DFT results

BN (F-43m), interstitial O, neutral | PBEsol (remark: from a small supercell, whose images affect the defect strongly) | distance from O to N (the nearest N): 1.31 Å | stretching force constant between O and N (the nearest N): 51.8 eV/Å² | distance from O to B (the 2 nearest B): 1.43 Å | stretching force constant between O and B (the 2 nearest B): 19.0 eV/Å²